According to HSE06 (relaxed in HSE06), N on O's site in amorphous InGaZnO4 of low density (5.24 g/cm³) (remark: a learned potential made the glass; not checked against measurements, and a related check on crystals missed) has a standard deviation of the (+1/-1) charge transition level over sites of 0.23 eV, a standard deviation of the (+1/0) charge transition level over sites of 0.36 eV, a standard deviation of the (0/-1) charge transition level over sites of 0.35 eV, a standard deviation over sites of the (+1/-1) transition level above the valence band maximum of 0.25 eV, a standard deviation over sites of the (+1/0) transition level above the valence band maximum of 0.37 eV and a standard deviation over sites of the (0/-1) transition level above the valence band maximum of 0.36 eV.
According to r2SCAN, Ru_Si-V_Si pair in Ru2Si [Pnma, orthorhombic] (remark: this method missed its lab check on diffusion in compounds; its lowest form is Ru vacancy plus 2 × Ru on Si's site) has an effective energy of formation of the defect at 300 °C, stoichiometric crystal of 3.14 eV.
At the PBEsol level, the band of the N-C stretch of CH3 bonded to N (mixed with the C-C stretch of CH3 bonded to C; the lower in wavenumber of 2 such; 2 modes per cell) at the reacting site before the step O-H* + O-Hf(NEtMe)3* → (O)2Hf(NEtMe)2* + HNEtMe (earlier: Hf(NEtMe)4 binds at O-H and loses NEtMe as HNEtMe) on a-SiO2 surface at a coverage of 4.1 OH/nm² (1.5 nm² cell) (remark: one small patch, and a learned potential made the glass) shows an average interatomic distance in the bonds that stretch of 1.454 Å.
According to ωB97M-V//r2SCAN+rVV10, the reaction Al(CH3)2* + F* + Al(CH3)3(g) → Al(CH3)3* + AlF(CH3)2(g) at a top Al atom (originally bonded to 3 F and 3 O) on fluorinated α-Al2O3(0001) with 10.2 F/nm² (in a rebuilt form of the surface, 1.37 nm² cell) (remark: not checked against measurements; a state may be metastable; the starting site has a lower form; the surface has many rebuilt forms, and lower ones may exist) has a ΔE of ligand uptake of 0.08 eV.
According to DD-r2SCAN, the point defect Se_Ge in diamond-cubic germanium [Fd-3m, cubic] (net spin 0 μB at charge +2 and 1 μB at charge +1) has a mass-weighted structural difference ΔQ = (Σ mi ΔR_i²)^½ between charge states +2 and +1 of 0.70 amu^½ Å and a maximum displacement of any atom between the q = +2 and q = +1 geometries of 0.02 Å.
At the HSE06 level, the point defect Zn_Hf in HZO [Pc, monoclinic] (an ordered alloy, in its lowest form at each charge) (remark: a doubtful state; not checked against measurements) shows a relaxation volume in charge state 0 of 4.3 Å^3, a dE_f/dε for biaxial strain in the (001) plane, tension positive, q = 0 of -12 meV/% and a ∂E_form/∂ε for [100] uniaxial loading with free lateral relaxation, tensile strain positive, charge 0 of 29 meV/%.
At the HISS level, the point defect Ni_i in hexagonal gallium nitride (net spin 1 μB at charge +1 and 0 μB at charge 0) (remark: such barriers missed their lab check, and real ones can be far lower) shows a non-radiative electron-capture barrier by Marcus theory, starting from charge state +1 of 0.01 eV and a Marcus hole-capture barrier, q = 0 of 1.05 eV.
At the optB88-vdW//r2SCAN+rVV10 level, the reaction [C4H10O3P]H* + Hf(NMe2)4 → [C4H10O3P]Hf(NMe2)3* + HNMe2 (Hf(NMe2)4 = tetrakis(dimethylamido)hafnium) at a full inhibitor layer of butylphosphonic acid (bound by BuPO3H2 + OH* → PC4H10O3* + H2O; 3.3 per nm²) on amorphous HfO2 with 6.7×10¹⁴ OH/cm² (1.19 nm² cell) (remark: not checked against measurements; one patch of a glass that a learned potential made; the separated products may be too high) shows a reaction energy including product desorption, relative to the separated reactants of -0.97 eV.
According to ωB97M-V//ωB97X-D3(BJ), gaseous Ru(PhEt)(chd) (name: (1,3-cyclohexadiene)(ethylbenzene)ruthenium) has a Ru(4d) character of the hole left by vertical ionisation of 50 %, a C(2p) character of the hole left by vertical ionisation of 42 % and a root-mean-square (RMS) radius of the orbital from which the electron is removed in vertical ionization of 1.9 Å.
According to RPBE, F at the coincidence-site interface formed by joining Ir(111) to Ti(0001) (one solute atom per 1.02 nm², matched at 16:13 surface cells, rotated by 13.9°, Ti strained by 2.7% and 2.7%) (remark: the same calculation in r2SCAN missed its lab check; an idealized interface, with no sites tried inside the Ti; the interface's composition is only metastable; a lower structure may exist; a lower, rearranged form isn't counted; the conductor would break within itself first) has a Rice-Wang change in cleavage work per impurity atom (negative when embrittling), impurity left on the Ir side of the cleaved interface of 0.82 eV.
According to PBE0-D3(BJ)//ωB97X-D3(BJ), gas-phase Ni(NH2)2 fragmentation yielding Ni(NH2) and NH2 (remark: not checked against measurements) has a bond dissociation energy D_0 of 3.33 eV.
At the HSE06 on r2SCAN+rVV10 geometries level, a free-standing (110) film of 7 cation layers cut from rock salt (Fm-3m) AlN (bare) (remark: this method missed its lab check; the k-mesh can miss a band edge) shows an IP (bulk VBM, average of both sides) of 5.95 eV.
At the r2SCAN level, the polar Pca2₁ phase of ZrO2 with 6.25 cat.% Sc and compensating vacancies on 1.56% of O sites (clamped to the polar phase's (001) plane at -1% biaxial strain, in its own lowest orientation, one quasi-random Zr30Sc2O63 cell) (remark: not checked against measurements) shows a short lattice constant of the pseudocubic cell of 5.020 Å, an intermediate pseudocubic lattice parameter of 5.139 Å and a length of the longest pseudocubic cell edge of 5.223 Å.
At the r2SCAN with HSE06 band edges level, the point defect P_Cu in cuprite (cuprous oxide) (with the pure elements as reservoirs) (remark: not checked against measurements) shows a midgap formation energy of 0.85 eV and a defect charge state q (EF at midgap) of -1 e.
According to optB88-vdW//r2SCAN+rVV10, the reaction O-H* + Hf(NMe2)4 → O-Hf(NMe2)3* + HNMe2 (Hf(NMe2)4 = tetrakis(dimethylamido)hafnium) at a full inhibitor layer of ethanol (bound by EtOH + OH* → C2H5O* + H2O; 3.4 per nm²), less one molecule per cell, on amorphous MoO3 with an OH density of 4.1 nm⁻², as a model of native Mo oxide (1.46 nm² cell) (remark: not checked against measurements; a structure isn't fully relaxed; from a constrained structure, not a true saddle; may be too low, as electrons probably enter the slab's coarsely sampled conduction band; one patch of a glass that a learned potential made; the true top may be higher) has an ETS − E(separated reactants) of -2.22 eV and a reaction barrier from the adsorbed state of 0.10 eV.
At the ωB97M-V//PBE0-D3(BJ) level, the gas-phase reaction ZrH4 + H2S → ZrH3(SH) + H2 (remark: not checked against measurements) shows a reaction enthalpy ΔHr at T = 298 K of -138.7 kJ/mol, a Gibbs energy change on reaction at 298 K and 1 bar of -139 kJ/mol, a Gibbs energy change on reaction at 500 K and 1 bar of -139 kJ/mol and a Gibbs energy change on reaction at 700 K and 1 bar of -141 kJ/mol.